According to r2SCAN+rVV10, wurtzite InAs [P63mc] has a density of 5.60 g/cm³, an energy above competing phases of 7 meV/atom and a cohesive energy of 3.21 eV/atom. As measured, InAs (F-43m) has a density of 5.67 g/cm³ and a cohesive energy of 130 kcal/mol.
According to DFT (PBEsol), Sc2WC2 [#15] has a density of 7.24 g/cm³, an energy above competing phases of -47 meV/atom and a states at Fermi level of 0.44 per eV per atom.
According to DFT (r2SCAN), CdZn2Se3 [#9] has a density of 5.41 g/cm³, an energy above competing phases of 7 meV/atom and a cohesive energy of 2.74 eV/atom.
According to DFT (r2SCAN), CaScIn6 [P4/mmm] has a density of 6.68 g/cm³, an energy above competing phases of 26 meV/atom, a cohesive energy of 2.96 eV/atom and a states at Fermi level of 0.48 per eV per atom.
At the DFT (r2SCAN) level, AgZn2Al [#25] shows a density of 7.19 g/cm³, an energy above competing phases of 43 meV/atom, a cohesive energy of 2.34 eV/atom and a states at Fermi level of 0.25 per eV per atom.
According to DFT (r2SCAN), TbCoC [#131] has a density of 8.29 g/cm³, an energy above competing phases of -31 meV/atom and a states at Fermi level of 0.22 per eV per atom.
At the DFT (r2SCAN) level, Sr3Al2O6 [#167] shows a density of 4.06 g/cm³, an energy above competing phases of 18 meV/atom and a cohesive energy of 5.89 eV/atom.
At the DFT (r2SCAN) level, Pd3Tl2Se2 [R-3m] shows a density of 9.89 g/cm³, an energy above competing phases of -18 meV/atom, a cohesive energy of 3.47 eV/atom and a states at Fermi level of 0.51 per eV per atom.
At the DFT (r2SCAN) level, CrTa2O6 [P42/mnm] shows a density of 8.44 g/cm³, an energy above competing phases of 16 meV/atom and a cohesive energy of 6.90 eV/atom.
According to r2SCAN+rVV10, SrCaYBiO6 [#2] has a density of 6.10 g/cm³, an energy above competing phases of 2 meV/atom and a cohesive energy of 5.54 eV/atom.
At the DFT (r2SCAN) level, Hf2SnO5 [Cmmm] shows a density of 8.35 g/cm³ and a cohesive energy of 6.72 eV/atom.
According to r2SCAN+rVV10, SrCu2GeSe4 [Ama2] has a density of 5.34 g/cm³, an energy above competing phases of 13 meV/atom and a cohesive energy of 3.94 eV/atom. When it is measured, the density is 5.279 g/cm³ (orthorhombic, single crystal, from X-ray cell).
According to r2SCAN+rVV10, La6CoO12 [#148] has a density of 6.12 g/cm³, an energy above competing phases of 138 meV/atom and a cohesive energy of 6.45 eV/atom.
At the DFT (r2SCAN) level, NaCaAsO4 [#62] shows a density of 3.37 g/cm³, an energy above competing phases of -46 meV/atom and a cohesive energy of 4.79 eV/atom.
At the DFT (r2SCAN) level, Zn7Be8NiS16 [P1] (no spin) shows a density of 3.40 g/cm³, a cohesive energy of 3.86 eV/atom and a states at Fermi level of 0.505 per eV per atom.
According to r2SCAN+D4, VSCl [C2/m] has a density of 3.24 g/cm³ and an energy above competing phases of -1 meV/atom.
According to r2SCAN+rVV10, InP has a density of 4.75 g/cm³, an energy above competing phases of -251 meV/atom and a cohesive energy of 3.45 eV/atom. When InP (F-43m) is measured, the density is 4.8 g/cm³ (zincblende) and the cohesive energy is 3.48 eV per atom.
According to r2SCAN+rVV10, Ag16Sn7TaTe16Se8 [#6] has a density of 6.06 g/cm³, an energy above competing phases of 92 meV/atom, a cohesive energy of 3.17 eV/atom and a states at Fermi level of 0.02 per eV per atom.
At the DFT (r2SCAN) level, TiTaSi [#70] shows a density of 9.02 g/cm³, an energy above competing phases of -2 meV/atom, a cohesive energy of 6.42 eV/atom and a states at Fermi level of 0.66 per eV per atom.
At the DFT (r2SCAN) level, Na3La2(BO3)3 [#38] shows a density of 4.09 g/cm³, an energy above competing phases of -2 meV/atom and a cohesive energy of 6.11 eV/atom.
According to DFT (r2SCAN), V3Mn4Al [#229] has a density of 6.14 g/cm³, an energy above competing phases of -11 meV/atom, a cohesive energy of 4.12 eV/atom and a states at Fermi level of 0.35 per eV per atom.
At the r2SCAN+rVV10 level, CaSeO3 [#14] shows a density of 4.00 g/cm³, an energy above competing phases of -88 meV/atom and a cohesive energy of 4.77 eV/atom.
At the r2SCAN+rVV10 level, CdC5N4H5Cl3 [#14] shows a density of 2.37 g/cm³, an energy above competing phases of 219 meV/atom and a cohesive energy of 4.45 eV/atom.
According to DFT (r2SCAN), Ca2Ir2Al [C2/c] has a density of 7.85 g/cm³, an energy above competing phases of -40 meV/atom, a cohesive energy of 5.08 eV/atom and a states at Fermi level of 0.48 per eV per atom.